First-principles data

| compound | system | method | remark | average bond length for the stretching mode [angstrom] | longitudinal Cartesian force constant between the bonded atoms [eV/Å²] | HB length (H...N) [angstrom] |
|---|---|---|---|---|---|---|
| β-Si3N4(0001) with 6.0 NH2 and 6.0 NH per nm² | band of the N-H stretch of weakly hydrogen-bonded NH bonded to Hf and Si (one mode per cell) at the reacting site after the step N-H* + Hf(NEtMe)4 → N-Hf(NEtMe)3* + HNEtMe, 1.5 nm² cell | r2SCAN+rVV10 | the product may have lower forms | 1.014 | 41.0 | 2.40 |